{"compound": "addition reaction Nb((CH3)3CN)(N(CH3)2)3 + HI → Nb((CH3)3CNH)(N(CH3)2)3I in the gas phase", "method": "ωB97X-D3(BJ)", "Hirshfeld atomic charge q(Nb) in the product [e]": 0.80}